DFT results

formula; symmetry; system; functional; remark; hole mass (harmonic mean over directions) [m_e]
VTa3O10; Amm2; -; DFT (PBEsol); doubtful; 4.204
ordered Sc0.5Al0.5N; R-3m; -; r2SCAN meta-GGA; -; 0.479
TlGeBrI2; Cm; -; WC; -; 0.216
AlGaBN3; P3m1; at 2.5 GPa; DFT (PBE); -; 0.581